With r2SCAN meta-GGA, we obtain for Ba2MnWO8 [I-4] a formation enthalpy of -2.51 eV atom⁻¹.
Calculations on K<sub>2</sub>Ge<sub>2</sub>O<sub>3</sub> [I2<sub>1</sub>3] with r2SCAN meta-GGA yield a shallow-acceptor binding energy (hydrogenic effective-mass model) of 80.8 meV, an acceptor Bohr radius of 10.7 Å and an ε<sub>static</sub> (point-charge screening) of 8.4.
Calculations on LiBaSr<sub>2</sub>CuSc<sub>2</sub>O<sub>5</sub>Te<sub>2</sub> [I-4m2] with G₀W₀@r2SCAN yield a calculated difference between the direct and fundamental G0W0 band gaps without excitonic effects of 0.08 eV.
Calculations on Ta<sub>2</sub>W<sub>4</sub>PdAu [Pmma] with r2SCAN meta-GGA yield a formation enthalpy of -0.12 eV atom⁻¹.
With r2SCAN+rVV10, we obtain for Ba<sub>7</sub>Ti<sub>8</sub>O<sub>24</sub> [Pm-3m] a theoretical density of 5.73 g/cm³, a cohesive energy per atom of 6.47 eV atom⁻¹ and a DOS at the Fermi level of 0.318 per eV per atom.
With r2SCAN meta-GGA, we obtain for a (112)-oriented surface of CrFe<sub>2</sub>Co<sub>4</sub>Pt<sub>9</sub> [P4/mmm] a γ<sub>surf</sub> of 2.10 J m⁻².
Calculations on a (11-1)-oriented surface of CrTaO<sub>4</sub> [P2/c] with r2SCAN meta-GGA yield an adsorption energy of intact CH<sub>4</sub> (r²SCAN) of -0.22 eV.
Calculations on Ag<sub>37</sub>Bi<sub>2</sub> [P-3] with r2SCAN meta-GGA yield a theoretical density of 10.35 g/cm³, a formation energy ΔE<sub>cp</sub> relative to the most competing phases of 20 meV per atom, a cohesive energy per atom of 2.82 eV atom⁻¹ and a DOS at the Fermi level of 0.26 per eV per atom.
With r2SCAN meta-GGA, we obtain for a (101)-oriented surface of Nd<sub>5</sub>NSe<sub>4</sub> [C2/m] a work function Φ of 2.50 eV.
With r2SCAN meta-GGA, we obtain for Ti<sub>2</sub>ZnSb<sub>3</sub> [P-4m2] a calculated E<sub>g</sub> of 0.00 eV.
With HSE06 hybrid DFT, we obtain for CaMgAl<sub>4</sub>O<sub>8</sub> [P2<sub>1</sub>/m] a formation enthalpy of -3.05 eV atom⁻¹.
With r2SCAN meta-GGA, we obtain for a (100)-oriented surface of NiP [Cmc2<sub>1</sub>] (no spin) a work function Φ of 5.21 eV.
Calculations on Li2Mg5In2O9 [C2/m] with G0W0 with the Bethe-Salpeter equation (from r2SCAN) yield a lowest zero-momentum exciton energy E<sub>X</sub> (G0W0/BSE) of 5.38 eV and a calculated excitonic binding energy entering the optical bandgap of 0.36 eV.
With r2SCAN meta-GGA, we obtain for KSrSiTe<sub>3</sub> [Cmcm] a modulus of rigidity (G) of 10 GPa and a Young's modulus of elasticity of 25 GPa.
With r2SCAN meta-GGA, we obtain for Sr<sub>23</sub>O<sub>22</sub>(O<sub>2</sub>)<sub>2</sub> [P4/mmm] a theoretical density of 4.76 g/cm³, a formation energy ΔE<sub>cp</sub> relative to the most competing phases of 41 meV per atom and a cohesive energy per atom of 5.12 eV atom⁻¹.
Calculations on VMn<sub>4</sub>Co<sub>14</sub> [P-1] with r2SCAN meta-GGA yield a total magnetic moment per atom of 2.03 μB/atom.
Calculations on Ag14RhI3F12 [C2/m] with r2SCAN meta-GGA yield a theoretical density of 7.49 g/cm³, a formation energy ΔE<sub>cp</sub> relative to the most competing phases of 96 meV per atom and a cohesive energy per atom of 2.92 eV atom⁻¹.
With r2SCAN meta-GGA, we obtain for Mn<sub>2</sub>Co<sub>8</sub>Ir<sub>10</sub>B [P6<sub>3</sub>/mmc] a volume per atom of 13.0 Å³ per atom.
Calculations on K<sub>4</sub>OS [Pnna] with HSE06 hybrid DFT yield a calculated E<sub>g</sub>^dir of 2.36 eV, a theoretical density of 1.90 g/cm³ and a formation energy ΔE<sub>cp</sub> relative to the most competing phases of 32 meV per atom.
With r2SCAN meta-GGA, we obtain for a (100)-oriented surface of cubic AlF<sub>3</sub> a CO bond distance in the adsorbed state of 1.117 Å.
Calculations on RbGaPo2 [C2/c] with r2SCAN meta-GGA yield a volume per atom of 41.6 Å³ per atom.
Calculations on Zr3Ni2Si3 [Cmcm] with r2SCAN meta-GGA yield a formation enthalpy of -0.95 eV atom⁻¹.
Calculations on NaAgPdCl<sub>4</sub> [Pcca] with r2SCAN+rVV10 yield a volume per atom of 23.1 Å³ per atom.
Calculations on CsTh<sub>6</sub>Ga<sub>2</sub>Al<sub>5</sub>Ge<sub>2</sub>Si<sub>9</sub> [P-6m2] with r2SCAN meta-GGA yield a calculated E<sub>g</sub> of 0.00 eV.
Calculations on a (001)-oriented surface of CaMg<sub>5</sub>MnO<sub>8</sub> [Immm] with r2SCAN meta-GGA yield a γ<sub>surf</sub> of 0.91 J m⁻².
With vdW-DF-cx, we obtain for Ta(SeO<sub>3</sub>)F<sub>3</sub> [R-3] a calculated E<sub>g</sub> of 1.47 eV.
Calculations on ordered Cs<sub>0.5</sub>Rb<sub>0.5</sub>SnI<sub>2.5</sub>Br<sub>0.5</sub> [Pmc2<sub>1</sub>] with r2SCAN+rVV10 yield a formation enthalpy of -1.08 eV atom⁻¹.
Calculations on a (010)-oriented surface of K<sub>2</sub>Pb<sub>2</sub>Te<sub>3</sub> [C2/c] with band alignment in G0W0 (on r2SCAN's bands) (remark: about 1.2 eV more on a face of like energy) yield a G₀W₀ band-edge margin for HER at pH 7 of 0.60 eV.
With r2SCAN meta-GGA, we obtain for the (10-11) surface of Sr3AgAsO6 [R-3c] (remark: may be polar) a γ<sub>surf</sub> of 1.05 J m⁻².
Calculations on UVO<sub>3</sub>(AsO<sub>4</sub>)(SeO<sub>4</sub>) [P-1] with r2SCAN+D4 yield a volume per atom of 16.1 Å³ per atom.
With r2SCAN meta-GGA, we obtain for a (001)-oriented surface of LaOF [Pnma] a γ<sub>surf</sub> of 0.88 J m⁻².
Calculations on BaTbCuSeS2 [Cmcm] with r2SCAN meta-GGA (remark: 4f moments left out) yield a total magnetic moment per atom of 0.00 μB/atom.